Computed values

Q: What does DFT (r2SCAN) give for orthorhombic LaTa$_3$O$_9$ (Pnma)?
A: The rms displacement along one axis at 0 K (La) is 0.035 Å, the rms displacement along one axis at 0 K (Ta) is 0.027 Å and the rms displacement along one axis at 0 K (O) is 0.055 Å.

Q: What does DFT (r2SCAN) give for monoclinic SrAg$_2$TiF$_8$ (P2/m)?
A: The rms displacement along one axis at 0 K (Ag) is 0.051 Å, the rms displacement along one axis at 0 K (Sr) is 0.048 Å, the rms displacement along one axis at 0 K (Ti) is 0.044 Å and the rms displacement along one axis at 0 K (F) is 0.071 Å.

Q: What does DFT (r2SCAN) give for tetragonal Th$_3$Ge$_2$ (P4/mbm)?
A: The rms displacement along one axis at 0 K (Th) is 0.031 Å and the rms displacement along one axis at 0 K (Ge) is 0.041 Å.

Q: What does r2SCAN+U give for La2ScVO6 (P21/c)?
A: The rms displacement along one axis at 0 K (La) is 0.034 Å, the rms displacement along one axis at 0 K (Sc) is 0.038 Å, the rms displacement along one axis at 0 K (V) is 0.036 Å and the rms displacement along one axis at 0 K (O) is 0.058 Å.

Task: estimate the r2SCAN+rVV10 result for trigonal CaMg$_2$Bi$_2$ (P$\bar{3}$m1).
Answer: rms displacement along one axis at 0 K (Ca) 0.058 Å, rms displacement along one axis at 0 K (Mg) 0.062 Å and rms displacement along one axis at 0 K (Bi) 0.036 Å

Task: estimate the DFT (r2SCAN) result for cubic Ni$_2$Zn$_3$Si (Fd$\bar{3}$m).
Answer: rms displacement along one axis at 0 K (Ni) 0.040 Å, rms displacement along one axis at 0 K (Zn) 0.047 Å and rms displacement along one axis at 0 K (Si) 0.048 Å

Task: estimate the DFT (r2SCAN) result for monoclinic Ca$_6$SeS$_5$ (C2/m).
Answer: rms displacement along one axis at 0 K (Ca) 0.051 Å, rms displacement along one axis at 0 K (Se) 0.042 Å and rms displacement along one axis at 0 K (S) 0.052 Å

Task: estimate the DFT (r2SCAN) result for cubic Sr$_{11}$In$_7$ (Fm$\bar{3}$m).
Answer: rms displacement along one axis at 0 K (Sr) 0.052 Å and rms displacement along one axis at 0 K (In) 0.047 Å

Q: What does DFT (r2SCAN) give for monoclinic KMoSbO$_5$ (P2$_1$/c)?
A: The rms displacement along one axis at 0 K (K) is 0.063 Å, the rms displacement along one axis at 0 K (Mo) is 0.040 Å, the rms displacement along one axis at 0 K (Sb) is 0.038 Å and the rms displacement along one axis at 0 K (O) is 0.070 Å.

Task: estimate the r2SCAN+rVV10 result for monoclinic YSbSe$_3$ (P2$_1$/m).
Answer: rms displacement along one axis at 0 K (Y) 0.042 Å, rms displacement along one axis at 0 K (Sb) 0.042 Å and rms displacement along one axis at 0 K (Se) 0.045 Å

Task: estimate the DFT (r2SCAN) result for rhombohedral Ca$_6$N$_2$Se$_3$ (R$\bar{3}$c).
Answer: rms displacement along one axis at 0 K (Ca) 0.052 Å, rms displacement along one axis at 0 K (N) 0.059 Å and rms displacement along one axis at 0 K (Se) 0.044 Å

Task: estimate the DFT (r2SCAN) result for perovskite potassium copper trifluoride (I4/mcm).
Answer: rms displacement along one axis at 0 K (K) 0.061 Å, rms displacement along one axis at 0 K (Cu) 0.041 Å and rms displacement along one axis at 0 K (F) 0.069 Å

Task: estimate the DFT (r2SCAN) result for rhombohedral Ba$_3$CaIrO$_6$ (R$\bar{3}$c).
Answer: rms displacement along one axis at 0 K (Ba) 0.036 Å, rms displacement along one axis at 0 K (Ca) 0.045 Å, rms displacement along one axis at 0 K (Ir) 0.027 Å and rms displacement along one axis at 0 K (O) 0.059 Å

Q: What does DFT (r2SCAN) give for rorisite (CaClF) (P4/nmm)?
A: The rms displacement along one axis at 0 K (Ca) is 0.051 Å, the rms displacement along one axis at 0 K (Cl) is 0.057 Å and the rms displacement along one axis at 0 K (F) is 0.060 Å.

Q: What does DFT (r2SCAN) give for monoclinic BaCu$_2$F$_7$ (C2/c)?
A: The rms displacement along one axis at 0 K (Ba) is 0.039 Å, the rms displacement along one axis at 0 K (Cu) is 0.040 Å and the rms displacement along one axis at 0 K (F) is 0.064 Å.

Q: What does r2SCAN+rVV10 give for monoclinic ZrTeSe$_4$ (P2/m)?
A: The rms displacement along one axis at 0 K (Zr) is 0.044 Å, the rms displacement along one axis at 0 K (Te) is 0.044 Å and the rms displacement along one axis at 0 K (Se) is 0.044 Å.

Q: What does r2SCAN+rVV10 give for monoclinic CrNbS$_5$ (P2$_1$/m)?
A: The rms displacement along one axis at 0 K (Cr) is 0.045 Å, the rms displacement along one axis at 0 K (Nb) is 0.034 Å and the rms displacement along one axis at 0 K (S) is 0.049 Å.

Q: What does DFT (r2SCAN) give for praseodymium stannate pyrochlore?
A: The rms displacement along one axis at 0 K (Pr) is 0.033 Å, the rms displacement along one axis at 0 K (Sn) is 0.029 Å and the rms displacement along one axis at 0 K (O) is 0.054 Å.

Task: estimate the DFT (r2SCAN) result for tetragonal Ba$_2$InO$_3$Cl (P4/nmm).
Answer: rms displacement along one axis at 0 K (Ba) 0.038 Å, rms displacement along one axis at 0 K (In) 0.033 Å, rms displacement along one axis at 0 K (O) 0.067 Å and rms displacement along one axis at 0 K (Cl) 0.059 Å

Q: What does DFT (r2SCAN) give for tetragonal Ba$_3$Sr$_9$Al$_4$O$_{16}$F$_4$ (P422)?
A: The rms displacement along one axis at 0 K (Ba) is 0.036 Å, the rms displacement along one axis at 0 K (Sr) is 0.039 Å, the rms displacement along one axis at 0 K (Al) is 0.043 Å, the rms displacement along one axis at 0 K (O) is 0.061 Å and the rms displacement along one axis at 0 K (F) is 0.062 Å.

Q: What does DFT (r2SCAN) give for tetragonal BaSr$_{11}$Al$_4$O$_{16}$F$_4$ (P422)?
A: The rms displacement along one axis at 0 K (Ba) is 0.036 Å, the rms displacement along one axis at 0 K (Sr) is 0.040 Å, the rms displacement along one axis at 0 K (Al) is 0.043 Å, the rms displacement along one axis at 0 K (O) is 0.062 Å and the rms displacement along one axis at 0 K (F) is 0.064 Å.

Task: estimate the DFT (r2SCAN) result for orthorhombic SrMgPt (Pnma).
Answer: rms displacement along one axis at 0 K (Sr) 0.044 Å, rms displacement along one axis at 0 K (Mg) 0.060 Å and rms displacement along one axis at 0 K (Pt) 0.037 Å

Q: What does DFT (r2SCAN) give for tetragonal Ba$_4$CaF$_{10}$ (I4/m)?
A: The rms displacement along one axis at 0 K (Ba) is 0.037 Å, the rms displacement along one axis at 0 K (Ca) is 0.051 Å and the rms displacement along one axis at 0 K (F) is 0.067 Å.

Q: What does DFT (r2SCAN) give for BaY2PtO5 (P4/mbm)?
A: The rms displacement along one axis at 0 K (Ba) is 0.037 Å, the rms displacement along one axis at 0 K (Y) is 0.035 Å, the rms displacement along one axis at 0 K (Pt) is 0.027 Å and the rms displacement along one axis at 0 K (O) is 0.060 Å.

Q: What does DFT (r2SCAN) give for trigonal NaLiNb$_2$Se$_4$ (P$\bar{3}$m1)?
A: The rms displacement along one axis at 0 K (Na) is 0.067 Å, the rms displacement along one axis at 0 K (Li) is 0.098 Å, the rms displacement along one axis at 0 K (Nb) is 0.034 Å and the rms displacement along one axis at 0 K (Se) is 0.038 Å.

Task: estimate the DFT (r2SCAN) result for orthorhombic Sc$_2$TiO$_5$ (Cmc2$_1$).
Answer: rms displacement along one axis at 0 K (Sc) 0.040 Å, rms displacement along one axis at 0 K (Ti) 0.039 Å and rms displacement along one axis at 0 K (O) 0.056 Å

Q: What does DFT (r2SCAN) give for cubic EuIrP (P2$_1$3)?
A: The rms displacement along one axis at 0 K (Eu) is 0.037 Å, the rms displacement along one axis at 0 K (Ir) is 0.031 Å and the rms displacement along one axis at 0 K (P) is 0.046 Å.

Task: estimate the r2SCAN+U result for cubic Ba$_2$MnTeO$_6$ (Fm$\bar{3}$m).
Answer: rms displacement along one axis at 0 K (Ba) 0.035 Å, rms displacement along one axis at 0 K (Mn) 0.042 Å, rms displacement along one axis at 0 K (Te) 0.027 Å and rms displacement along one axis at 0 K (O) 0.060 Å

Q: What does r2SCAN+U give for monoclinic chromium difluoride (CrF$_2$) (P2$_1$/c)?
A: The rms displacement along one axis at 0 K (Cr) is 0.046 Å and the rms displacement along one axis at 0 K (F) is 0.068 Å.

Task: estimate the DFT (r2SCAN) result for tetragonal NdCoSi$_3$ (I4mm).
Answer: rms displacement along one axis at 0 K (Nd) 0.033 Å, rms displacement along one axis at 0 K (Co) 0.037 Å and rms displacement along one axis at 0 K (Si) 0.051 Å

Task: estimate the r2SCAN+rVV10 result for tetragonal Ba$_2$Zr$_6$BCl$_{17}$ (I4/m).
Answer: rms displacement along one axis at 0 K (Ba) 0.049 Å, rms displacement along one axis at 0 K (Zr) 0.037 Å, rms displacement along one axis at 0 K (B) 0.055 Å and rms displacement along one axis at 0 K (Cl) 0.059 Å

Task: estimate the r2SCAN+U+rVV10 result for Cs3W2Cl9 (P63/mmc).
Answer: rms displacement along one axis at 0 K (Cs) 0.050 Å, rms displacement along one axis at 0 K (W) 0.037 Å and rms displacement along one axis at 0 K (Cl) 0.061 Å